Computed values

The (001) surface of LiAlGe6 (P-1) was studied in r²SCAN+rVV10 (remark: may be polar), where its specific surface energy equals 1.2 J m-2.

Within r²SCAN, the (110) Ga4SbSi3P3N12 surface (#218) is found to have a specific surface energy of 1.9 J m-2.

the (100) Fe4ThSb12 surface (#204) (ISPIN = 1) was studied in r²SCAN (remark: may be polar), where its specific surface energy equals 1.0 J m-2.

the (101) AlIn3LiAs3Se2 surface (#44) was studied in r²SCAN+rVV10, where its specific surface energy equals 0.7 J m-2.

Within r²SCAN, the (10-11) B6TeO12 surface (#148) (remark: perhaps lowered by a distortion) is found to have a specific surface energy of 0.1 J m-2.

the (110) ZnCdO2 surface (#26) was studied in r²SCAN, where its specific surface energy equals 1.0 J m-2.

The (01-12) surface of CaMgTe2 (P-3m1) was studied in r²SCAN+rVV10, where its specific surface energy equals 0.7 J m-2.

Within GGA-PBEsol, the (103) surface of TiVTc4 (P4/mmm) is found to have a specific surface energy of 3.0 J m-2.

Within r²SCAN, the (110) CaGeN2 surface (#122) is found to have a specific surface energy of 1.5 J m-2.

The (111) surface of BaCaN4 (C2/m) was studied in LDA, where its specific surface energy equals 0.5 J m-2.

The (010) surface of Ca2Mg(CO3)3 (Cc) was studied in r²SCAN, where its specific surface energy equals 0.7 J m-2.

the (11-20) Ga2CuAgO4 surface (#187) was studied in r²SCAN, where its specific surface energy equals 1.1 J m-2.

The (211) surface of NaThSb2 (Pbcm) was studied in r²SCAN+rVV10, where its specific surface energy equals 0.6 J m-2.

Within r²SCAN, the (11-20) HfIn3O6 surface (#148) is found to have a specific surface energy of 0.2 J m-2.

Within r²SCAN+rVV10, the (310) surface of Tl2MgSnTe4 (I-42m) is found to have a specific surface energy of 0.3 J m-2.

Within r²SCAN, the (110) chalcopyrite ZnGeN2 surface is found to have a specific surface energy of 1.9 J m-2.